Computed values

| Crystal | Symmetry | Theory | Remark | Excess enthalpy over a mechanical mixture of Pa-3 MgO2 and Pa-3 MgSe2 [meV atom⁻¹] |
|---|---|---|---|---|
| rhombohedral Mg4O5Se3 | R3, #146 | PBEsol | doubtful: the cell and its end members may not have kept one structure | 87.03 |